When a surface Co atom (bonded to 9 Co, and to N of the adsorbate; 0.2 Å above the adsorbate-free surface's top heavy atom; one of 2 alike) beside intact adsorbed N2O on pristine Co(0001) (at a coverage of 1.19/nm²) is calculated with r2SCAN on r2SCAN+rVV10 geometries (remark: at best metastable, as a reacted form is lower), the ground-state q<sub>Bader</sub>(Co) is 0.22 e, the Bader charge on core-ionised Co, counting the hole's positive charge is 0.08 e, the local spin magnetic moment on Co in the ground state is 1.85 μ_B and the Co local spin moment in the core-ionized state is 0.50 μ_B.

When a surface Co atom (bonded to 7 Si, and to Hf of the adsorbate; 0.6 Å below the adsorbate-free surface's top heavy atom; one of 3 alike) beside intact adsorbed HfCp(NMe2)3 on adsorbate-free (111) surface of CoSi<sub>2</sub> with Si/Co/Si as its top three atomic layers (at a coverage of 0.91/nm²) is calculated with r2SCAN on r2SCAN+rVV10 geometries (remark: partly dissociated, with a bond stretched by over 18%), the ground-state q<sub>Bader</sub>(Co) is -1.16 e and the Bader charge on core-ionised Co, counting the hole's positive charge is -0.87 e.